## MnSbTe(0 0 1) surface (P2_1/c, no. 14), d_slab = 5.9 Å
GGA-PBEsol results
⟨d_NN⟩: 2.628 Å
vertical distance between the film's topmost and bottommost nuclei: 4.261 Å
shortest interatomic distance d_min: 2.575 Å

## In2AlAs3 (Cmc21), (110) surface, 4.1 Å film
HSE results
⟨d_NN⟩: 2.468 Å
vertical distance between the film's topmost and bottommost nuclei: 3.350 Å
shortest interatomic distance d_min: 2.405 Å

## MgLa2Co2 (Immm), (010) surface, 8.6 Å film
r²SCAN results
⟨d_NN⟩: 2.531 Å
vertical distance between the film's topmost and bottommost nuclei: 7.084 Å
shortest interatomic distance d_min: 2.157 Å

## CaNi2O5 (Pmmn), (100) surface, 5.4 Å film
r²SCAN results
⟨d_NN⟩: 1.729 Å
vertical distance between the film's topmost and bottommost nuclei: 4.100 Å
shortest interatomic distance d_min: 1.402 Å